Computed values

BaAu<sub>2</sub>O<sub>4</sub> (I4<sub>1</sub>/a), (110) facet, terminated by half a layer of Au, with O beneath by DFT-r2SCAN → height of occupied surface states above the valence-band maximum (VBM) 0.32 eV, E<sub>CBM</sub> − E<sub>SS</sub> (lowest unoccupied surface state) 0.95 eV